- Lu2Sn2O7 [Fd-3m]: r2SCAN+rVV10 volume 12.3 A^3/atom
- chalcopyrite CdGeAs2 [I-42d]: AM05 volume 25.3 A^3/atom
- SnGe4 [Imma], +1.2% biaxial strain in the (100) plane: PET-OMat-S (machine-learned potential) ΔE vs. the undeformed cell 2.402 meV/atom, average of the two in-plane principal stresses (tension taken as positive) 1.249 GPa
- Cs2HgGeSe4 [I-42m]: WC directionally averaged hole effective mass (harmonic mean) 0.608 m₀
- La3Ag [P4/mmm], lattice parameters set to La3Cu values: DFT-LDA DOS within ~0.2 eV of EF 1.283 states/eV per atom, average electron speed at the Fermi level 3.431 10⁵ m/s
- NaRhS2 [P-3m1]: GGA-PBEsol computed min. direct gap 1.020 eV
- TiPd2 [I4/mmm], uniaxial [001] strain of -1%: PET-MAD-S 1.6 (machine-learned potential) lowest optical phonon frequency at Γ (imaginary shown as negative) 138.5 cm-1
- ScPdAg4 [F-43m]: vdW-DF2 formation enthalpy -0.10 eV/atom
- SrZnGaN [P4/nmm]: GGA-PBEsol (remark: doubtful) DOS within ~0.2 eV of EF 0.264 states/eV per atom
- SrLaAg2Pb2 [P-3m1]: DFT-LDA (remark: doubtful: it includes the strain energy of another functional's geometry) formation enthalpy -0.47 eV/atom
- BeZn3SeS3 [Pmm2]: r2SCAN+D3(BJ) static dielectric constant κ 8.3
- Ta3C2 [R-3c]: r²SCAN DOS within ~0.2 eV of EF 0.448 states/eV per atom
- HfNbN [Pmn2_1]: r²SCAN computed band-gap energy 0.00 eV
- CsK3H4 [I4/mmm], +0.8% biaxial strain in the (001) plane: HSE computed band-gap energy 3.58 eV
- Cd3S2Se [R3m]: GGA-PBEsol (remark: without LO-TO splitting) highest phonon wavenumber at q = 0 (without LO–TO splitting) 291 cm-1
- NbTiSi [I4/mmm]: PET-MAD-S 1.6 (machine-learned potential) lowest optical phonon frequency at Γ (imaginary shown as negative) 129.0 cm-1